Simulation summary

Calculations on Li2Y2I5Br3 (space group Cm) with HSE06+D3 yield an average distance d_avg from I to the 3 nearest atoms of 2.969 angstrom and an average distance d_avg from Br to the 3 nearest atoms of 2.864 angstrom.